DFT results

[harmonic transition-state theory on optB88-vdW//rev-vdW-DF2] decomposition of adsorbed Mo(CH₂CHCH₂)₃ to adsorbed Mo(CH₂CHCH₂)₂ and adsorbed CH₂CHCH₂ on the Mo(110) surface (remark: the same calculation in rev-vdW-DF2 missed its lab check on barriers): log10 of the forward rate constant in s⁻¹ (200 °C) = 12.2, log10 of the forward rate constant in s⁻¹ (300 °C) = 12.3, log10 of the forward rate constant in s⁻¹ (400 °C) = 12.3, log10 of the backward rate constant in s⁻¹ (300 °C, per site at unit coverages) = 2.8
[RPBE//r2SCAN+rVV10] otherwise H-saturated Si(001)(2×1) containing rebonded SB steps, reaction GeH3SiH3(g) → GeH3* + SiH3* (dissociative adsorption) at two neighbouring rebonded atoms at a step's foot (bare Si and bare Si), lateral cell area of 4.73 nm² (remark: r2SCAN+rVV10 missed its lab check on barriers; other bonds change too; the product isn't quite the equation's): reverse barrier = 1.13 eV
[HSE06 + transition-state theory with r2SCAN prefactors] H interstitial in amorphous Ga-Zn-O (Ga:Zn = 1:2), realization no. 4 of the 156-atom cell (remark: a learned potential made the glass; the activation energy is too high, to judge by measurements): log10 of the defect's diffusivity in cm²/s (at 100 °C, Fermi level at the conduction band minimum, with trapping at charge -1) = -18.9, log10 of the defect's diffusivity in cm²/s (at 200 °C, Fermi level at the conduction band minimum, with trapping at charge -1) = -15.2, log10 of the defect's diffusivity in cm²/s (at 300 °C, Fermi level at the conduction band minimum, with trapping at charge -1) = -12.8, log10 of the defect's diffusivity in cm²/s (at 400 °C, Fermi level at the conduction band minimum, with trapping at charge -1) = -11.1
[r2SCAN] Si dangling bond (backed by one Ge, one O and one Si) with B in place of the Si near the interface of HfO2/SiO2 on Si0.75Ge0.25(001) strained to Si, 0.6 Å beneath interface 1 in Si₀.₇₅Ge₀.₂₅, upper (001) Si₀.₇₅Ge₀.₂₅–SiO₂ interface (remark: one site in one model; not checked against measurements): passivation reaction energy (negative if exothermic) exchanging atoms with α-rhombohedral B and Si (Fermi level at mid-gap of Si0.75Ge0.25) = -0.32 eV
[r2SCAN-D4//ωB97X-D3(BJ)] gaseous Mo(OH)4, name: tetrahydroxomolybdenum (remark: not checked against measurements): vertical ionization energy = 7.62 eV, adiabatic ionization energy = 6.84 eV
[harmonic transition-state theory on RPBE//rev-vdW-DF2] reaction WO₂Cl₂* + H* → WO₂Cl* + HCl* on the W(110) surface (remark: probably too high; no saddle, and the path may rise further): log10 of the backward rate constant in s⁻¹ (300 °C, per site at unit coverages) = 9.2
[B2GP-PLYP-D3(BJ)//ωB97X-D3(BJ)] gas-phase dissociative ionization e⁻ + Ru(CO)4(thf) → Ru(CO)4 + THF⁺ + 2 e⁻, thf: tetrahydrofuran (remark: not checked against measurements): thermochemical threshold energy at 0 K = 10.03 eV
[ωB97M(2) with measured sublimation enthalpies and rev-vdW-DF2's formation energy of the solid] the reaction Pt(MeCp)(CH3)3(g) + 2 SiH3Cl(g) → PtSi(s) + cyclo[C(CH2)CHCHCHCH](g) + SiCl2(g) + 3/2 C2H4(g) + 5 H2(g) (remark: the same calculation in ωB97M-V missed its lab check): reaction enthalpy at 298 K = 1.39 eV
[HSE06 on r2SCAN geometries] amorphous 1:3:2 indium-gallium-zinc oxide, O atom (bonded to 3 Ga at 1.87 to 1.90 Å), sample 7, generated by quenching, no defect introduced (remark: such values missed their lab check; a learned potential made the glass): quadrupole coupling C_Q of ¹⁷O = 6.47 MHz
[ωB97M-V/SMD//B3LYP-D4] the aqueous cleavage of the Si-O bond of Si(OH)3-OSi(OH)3 (a cluster model of SiO2) by water, 1 further explicit water, in pure water, associative path (remark: this method missed its lab check): Gibbs energy of the reactant complex relative to the separated reactants (25 °C) = 3.2 kJ/mol, Gibbs energy of the first transition state relative to the separated reactants (Si-O forms, 25 °C) = 58.2 kJ/mol, Gibbs energy of the intermediate relative to the separated reactants (adduct, 25 °C) = 58.1 kJ/mol, Gibbs energy of the second transition state relative to the separated reactants (Si-O breaks and 2 H transfers, 25 °C) = 108.0 kJ/mol, Gibbs energy of the product complex relative to the separated reactants (25 °C) = 21.4 kJ/mol
[one-shot HSE06 on r2SCAN+rVV10 orbitals and geometries] slab model of the orthorhombic Pca21 HfO₂ (001) surface (free-standing, 3 cation layers), [001] polar axis, 1×2 in-plane supercell, 1 extra O²⁻ on the positive surface and 1 missing from the negative surface per 52 Å² (remark: not checked against measurements): energy of the crystal that it was cut from relative to the bulk monoclinic (P21/c) phase = 71.9 meV per cation
[optB88-vdW//rev-vdW-DF2] the reaction Ir(EtCp)(chd)* → Ir(cyclo[C(CHCH3)CHCHCHCH])(chd)* + H* on Ir(111), chd: 1,3-cyclohexadiene (remark: the same calculation in rev-vdW-DF2 missed its lab check): activation barrier from the adsorbed reactant = 0.73 eV, energy of the transition state relative to the gas-phase reactant = -0.66 eV
[RPBE//rev-vdW-DF2] nitrogen adatom layer on the aluminum-terminated NiAl(100) surface, lateral cell area: 1.0 nm² (remark: not checked against measurements): mean formation energy per adsorbate (1.0 per nm², against N2(g)) = -1.04 eV, mean formation energy per adsorbate (4.0 per nm², against N2(g)) = -1.07 eV
[r2SCAN on r2SCAN+rVV10 geometries] bare amorphous InGaZnO4, surface O atom (bonded to Ga, Zn and In, and to Ru of the adsorbate; 2.0 Å below the adsorbate-free surface's top heavy atom) beside intact adsorbed RuO4, coverage 0.86 per nm² (remark: one small patch, and a learned potential made the glass): Bader charge of O (ground state) = -1.25 e, Bader charge of O (with the core hole, counting its charge) = -0.81 e
[r2SCAN-D4//ωB97X-D3(BJ)] electron-impact fragmentation of MoO₂ClBr gas into the cation MoO₂Br⁺ and the atomic anion Cl⁻ (remark: not checked against measurements): thermochemical threshold energy at 0 K = 9.89 eV
[r2SCAN] Σ43 (556)[1-10] symmetric tilt grain boundary in bcc Nb (remark: this method missed its lab check; a lower structure may exist): grain boundary energy = 1.303 J/m², excess volume per area = 0.11 Å
[transition-state theory on r2SCAN+rVV10] H-passivated GaN(0001) (2×2) surface with N adatoms, reaction CH3(g) + H* → CH4(g) (abstraction by a radical) at a surface N adatom, lateral cell area of 1.05 nm² (remark: this method missed its lab check on barriers; a higher saddle may lie on the way; an electron probably moves on adsorption; the barrier may be largely the molecule's release from another site; the surface has already gained unpaired spins): log10 of the rate constant of crossing the barrier in s⁻¹ (from the adsorbed state, 700 °C) = 7.3, log10 of the rate constant of crossing the barrier in s⁻¹ (from the adsorbed state, 900 °C) = 8.4, log10 of the rate constant of crossing the barrier in s⁻¹ (from the adsorbed state, 1100 °C) = 9.2
[PW6B95-D3(BJ)//ωB97X-D3(BJ)] gas-phase reaction HN(CH3)2 + Si(O)(OSiH3)3 → CH3NHCH2 + Si(OH)(OSiH3)3, second reactant: a molecular model of a non-bridging oxygen, which is an Si-O radical; surface modeled: silica (remark: not checked against measurements): reaction enthalpy at 298 K = -123.6 kJ/mol
[RPBE] AlN (space group P63mc), wurtzite structure, in tension along [2-1-10], other stresses relaxed: true tensile stress (at 15% tensile strain) = 31.8 GPa, true tensile stress (at 17.5% tensile strain) = 34.2 GPa, true tensile stress (at 18.4% tensile strain) = 34.5 GPa, true tensile stress (at 18.8% tensile strain) = 34.5 GPa, true tensile stress (at 19.4% tensile strain) = 33.9 GPa
[r2SCAN-D4//ωB97X-D3(BJ)] reaction SiOBr₂(g) → SiBr₂(g) + O(g) (remark: not checked against measurements): bond dissociation energy at 0 K = 5.60 eV
[PBE0-D3(BJ)//ωB97X-D3(BJ)] the gas-phase dissociative ionization e⁻ + BMe(OiPr) → B(OiPr)⁺ + CH3 + 2 e⁻ (remark: not checked against measurements): thermochemical threshold energy at 0 K = 11.00 eV
[harmonic transition-state theory on rev-vdW-DF2] step in which adsorbed Al(CH₃)₂Cl and adsorbed TiBr₄ react to give adsorbed Al(CH₃)₂BrCl and adsorbed TiBr₃ on Al-terminated Al₃Ti(110) (remark: this method missed its lab check on barriers; an adsorbate has partly split; the program warned about an electronic state; only an estimate, as no saddle converged): log10 of the forward rate constant in s⁻¹ (200 °C, per site at unit coverages) = 6.6, log10 of the forward rate constant in s⁻¹ (300 °C, per site at unit coverages) = 7.8, log10 of the forward rate constant in s⁻¹ (400 °C, per site at unit coverages) = 8.6
[PBEsol on r2SCAN+rVV10 geometries] rutile TiO₂ with 2 Al_Ti and 1 V_O per 8-f.u. cell, most stable structure found, P1 symmetry, (110) film epitaxially constrained to SnO₂, axes referred to ideal rutile with a ≤ b (remark: not checked against measurements): mean Born effective charge of Al along a = 3.22 e, mean Born effective charge of Al along b = 3.41 e, mean Born effective charge of Al along c = 3.65 e, mean Born effective charge of Ti along a = 4.74 e, mean Born effective charge of Ti along b = 5.07 e, mean Born effective charge of Ti along c = 5.53 e
[r2SCAN-D4//ωB97X-D3(BJ)] gas-phase abstraction Cu(iPr-amd) + CH3 → Cu(CH3CH(CH2)NC(CH3)NCH(CH3)CH3) + CH4, iPr-amd: N,N'-diisopropylacetamidinate (remark: the same calculation in ωB97M-V missed its lab check on transition metals' reaction enthalpies): reaction enthalpy at 298 K = -76.3 kJ/mol